Computed values

Calculations on Mg2CdHgTe4 (space group P3m1) with HSE06 yield a mean atomic volume of 35 A^3/atom. Calculations on Y2Zn2Te (space group P-6m2) with optPBE-vdW yield a ρλ product along [001] of 40.81 10⁻¹⁶ Ω m². Calculations on Ta2CrRu (space group Fm-3m) (in the Ta2WRu lattice) with r2SCAN yield an avg. NN distance rNN of 2.765 Å and a Cr-site bond length averaged over the 8 nearest neighbours of 2.765 Å. Calculations on MnFe2Pd3 (space group P4/mmm) with r2SCAN (remark: not the ground state) yield a mean atomic volume of 14 A^3/atom.